We ran PBE0-D3(BJ) on r²SCAN+rVV10 geometries on the reaction Si-O + NH3 → Si-NH2 + H-O of one molecule with one Si-O bond in SiO2 (amorphous, densified) (at one 1.62 Å bond picked as typical, with the attacked Si bonded to 4 O, and the leaving O to 2 Si at an angle of 125° to the bond) (remark: barely checked against measurements; the glass is a bond-switching model; probably about 0.2 eV too low, to judge by coupled cluster on molecules; a higher saddle may lie on the way) and found that its E(TS) − E(free molecule) − E(empty glass) is 2.51 eV. When the etch step I(g) → I (on its neighbour Ge), with the surface's Ge-Ge (the named bond) parted, which frees GeI3 (the first reaction of I• near the Ge-Ge back bond of (*Ge)GeI3) on Ge(111) covered by 1 ML H (one per top Ge atom) (1.25 nm² cell) is calculated with HSE06-D3(BJ)//r²SCAN+rVV10 (remark: this method missed its lab check on barriers; a barrierless path may exist; a lower path may exist; another bond may react more easily; semilocal DFT tends to lower or remove radicals' barriers; without the halogen atom's spin-orbit coupling), the TS energy relative to separated reactants is 0.19 eV.